Calculated properties

[r2SCAN meta-GGA] L10 PdFe, at 10 GPa: lowest ω_opt(Γ) (< 0 if imaginary) = 185.6 cm⁻¹
[DFT (PBE)] trigonal Mo2SeTe3 in P3m1, #156: electron band mass = 0.48 m_0
[MACE-MPA-0 (machine-learned potential)] rhombohedral Al3B2P2As3 in R3m, #160, -3% biaxial strain in the (11-20) plane: volume = 18.1 Å3/atom
[r2SCAN meta-GGA] TaNbC in P3m1, +4.5% biaxial strain in the (10-10) plane (remark: doubtful: the k-mesh, or the interpolation on it, may be too coarse): N(E) within ~0.2 eV of EF = 0.277 states/eV per atom
[DFT (PBE)] low cristobalite (SiO2), -1.5% uniaxial strain along [001], other dimensions held: theoretical electronic band gap = 5.51 eV; vs experiment: unstrained SiO2 (phase not stated): band gap = 9.0 eV (300 K)
[PBE+D3(BJ)] monoclinic Pt3Se2Te4 in C2/m, #12, C2/m order with 44% unlike pairs: volume = 22.8 Å3/atom
[AM05] tetragonal WMoSe6 in P4mm, #99 (remark: doubtful): N(E) within ~0.2 eV of EF = 0.329 states/eV per atom
[DFT (PBE)] TiNbCo2Si2 in P21/m: average nearest-neighbor distance at the 15-coordinate Nb site = 2.862 Å